amorphous oxide of Ga and Zn in the atomic ratio 1:5, Zn atom (bonded to 4 O; 2.31 Å from the defect) at interstitial H (charge -1; as a hydroxyl; nearest metals Zn at 2.2 Å, Zn at 2.3 Å, Zn at 2.3 Å, Zn at 2.4 Å and Zn at 2.5 Å); LAK on r2SCAN geometries (remark: such values missed their lab check; a learned potential made the glass; it may ionize in a larger cell; metals trap two of the electrons, and in HSE06 such forms are almost never as stable as charge +1); electric quadrupole interaction constant C_Q(⁶⁷Zn) -20.8 MHz